First-principles data

CsRbK4Te2H2 (space group #139), -3% strain applied along the [110] axis
functional: AM05
calculated energy band gap: 2.3 eV

intermetallic WNi2Pd2 (space group #8)
functional: rVV10
calculated energy band gap: 0.0 eV

YSc2AlN4 (space group R-3m), +1.6% biaxial strain in the (10-10) plane, other dimensions held
functional: HSE06
calculated energy band gap: 1.2 eV

intermetallic Ti2RuZn (space group #123), +2% strain applied along the [001] axis
functional: HSE06
calculated energy band gap: 0.0 eV

V2SiO5 (space group #141), -4.5% strain applied along the [001] axis
functional: HSE06
calculated energy band gap: 2.2 eV

Si5C (space group P3m1), on the lattice of Ge5C
functional: HSE12s
calculated energy band gap: 0.0 eV

lithium bismuth titanium oxide (LiBiTi2O6) (space group #99)
functional: HSE06
calculated energy band gap: 3.9 eV

MgZnSe2 (space group Pmn21), on the lattice of MgCdSe2
functional: r²SCAN
calculated energy band gap: 1.6 eV